{"compound": "Sr3PtZn", "space_group": "P21/m", "method": "r2SCAN", "bare plasma frequency ωpl [eV]": 3.12, "RMS Fermi velocity [×10⁵ m/s]": 3.91, "electrical resistivity times electron MFP [×10⁻¹⁶ Ω m²]": 21.9, "smallest principal plasma frequency [eV]": 2.87, "highest plasma frequency ωp in any direction [eV]": 3.39, "figure of merit ρλ along the optimal transport axis [×10⁻¹⁶ Ω m²]": 20.0}
{"compound": "K5Pb2S5", "space_group": "C2/m", "method": "r2SCAN+rVV10", "bare plasma frequency ωpl [eV]": 0.90, "RMS Fermi velocity [×10⁵ m/s]": 2.26, "electrical resistivity times electron MFP [×10⁻¹⁶ Ω m²]": 145, "smallest principal plasma frequency [eV]": 0.23, "highest plasma frequency ωp in any direction [eV]": 1.49, "figure of merit ρλ along the optimal transport axis [×10⁻¹⁶ Ω m²]": 56.4}
{"compound": "MoNi12Ga3", "space_group": "P4/mmm", "method": "r2SCAN", "bare plasma frequency ωpl [eV]": 2.05, "RMS Fermi velocity [×10⁵ m/s]": 2.04, "electrical resistivity times electron MFP [×10⁻¹⁶ Ω m²]": 29.5, "smallest principal plasma frequency [eV]": 1.42, "highest plasma frequency ωp in any direction [eV]": 2.30, "figure of merit ρλ along the optimal transport axis [×10⁻¹⁶ Ω m²]": 23.0}
{"compound": "Ag5S2F", "space_group": "Cm", "method": "r2SCAN", "bare plasma frequency ωpl [eV]": 0.74, "RMS Fermi velocity [×10⁵ m/s]": 2.25, "electrical resistivity times electron MFP [×10⁻¹⁶ Ω m²]": 226, "smallest principal plasma frequency [eV]": 0.68, "highest plasma frequency ωp in any direction [eV]": 0.81, "figure of merit ρλ along the optimal transport axis [×10⁻¹⁶ Ω m²]": 199}
{"compound": "BaPt4Sn12", "space_group": "Im-3", "method": "r2SCAN", "bare plasma frequency ωpl [eV]": 3.13, "RMS Fermi velocity [×10⁵ m/s]": 4.70, "electrical resistivity times electron MFP [×10⁻¹⁶ Ω m²]": 26.8}
{"compound": "Ta3Al2Si4", "space_group": "C2", "method": "r2SCAN", "bare plasma frequency ωpl [eV]": 3.78, "RMS Fermi velocity [×10⁵ m/s]": 7.31, "electrical resistivity times electron MFP [×10⁻¹⁶ Ω m²]": 26.6, "smallest principal plasma frequency [eV]": 3.45, "highest plasma frequency ωp in any direction [eV]": 4.01, "figure of merit ρλ along the optimal transport axis [×10⁻¹⁶ Ω m²]": 24.1}
{"compound": "La2HfCo9", "space_group": "R-3m", "method": "r2SCAN", "bare plasma frequency ωpl [eV]": 2.80, "RMS Fermi velocity [×10⁵ m/s]": 2.18, "electrical resistivity times electron MFP [×10⁻¹⁶ Ω m²]": 17.4, "smallest principal plasma frequency [eV]": 2.69, "highest plasma frequency ωp in any direction [eV]": 2.99, "figure of merit ρλ along the optimal transport axis [×10⁻¹⁶ Ω m²]": 17.3}
{"compound": "Y2RhGe2", "space_group": "P4/mbm", "method": "r2SCAN", "bare plasma frequency ωpl [eV]": 3.11, "RMS Fermi velocity [×10⁵ m/s]": 4.09, "electrical resistivity times electron MFP [×10⁻¹⁶ Ω m²]": 21.2, "smallest principal plasma frequency [eV]": 3.07, "highest plasma frequency ωp in any direction [eV]": 3.19, "figure of merit ρλ along the optimal transport axis [×10⁻¹⁶ Ω m²]": 19.4}
{"compound": "Y2Rh12Ge7", "space_group": "P-6", "method": "r2SCAN", "bare plasma frequency ωpl [eV]": 2.08, "RMS Fermi velocity [×10⁵ m/s]": 2.82, "electrical resistivity times electron MFP [×10⁻¹⁶ Ω m²]": 35.2, "smallest principal plasma frequency [eV]": 1.51, "highest plasma frequency ωp in any direction [eV]": 2.90, "figure of merit ρλ along the optimal transport axis [×10⁻¹⁶ Ω m²]": 19.8}
{"compound": "Fr2U3S6", "space_group": "C2/m", "method": "r2SCAN+rVV10", "bare plasma frequency ωpl [eV]": 1.20, "RMS Fermi velocity [×10⁵ m/s]": 2.35, "electrical resistivity times electron MFP [×10⁻¹⁶ Ω m²]": 81.9, "smallest principal plasma frequency [eV]": 0.04, "highest plasma frequency ωp in any direction [eV]": 1.48, "figure of merit ρλ along the optimal transport axis [×10⁻¹⁶ Ω m²]": 54.3}
{"compound": "Ti5Rh6Ge", "space_group": "P2/m", "method": "r2SCAN", "bare plasma frequency ωpl [eV]": 1.78, "RMS Fermi velocity [×10⁵ m/s]": 2.25, "electrical resistivity times electron MFP [×10⁻¹⁶ Ω m²]": 39.5, "smallest principal plasma frequency [eV]": 1.44, "highest plasma frequency ωp in any direction [eV]": 2.02, "figure of merit ρλ along the optimal transport axis [×10⁻¹⁶ Ω m²]": 33.6}
{"compound": "HfTiCu3", "space_group": "P4/nmm", "method": "r2SCAN", "bare plasma frequency ωpl [eV]": 3.15, "RMS Fermi velocity [×10⁵ m/s]": 4.38, "electrical resistivity times electron MFP [×10⁻¹⁶ Ω m²]": 22.7, "smallest principal plasma frequency [eV]": 1.90, "highest plasma frequency ωp in any direction [eV]": 3.61, "figure of merit ρλ along the optimal transport axis [×10⁻¹⁶ Ω m²]": 17.2}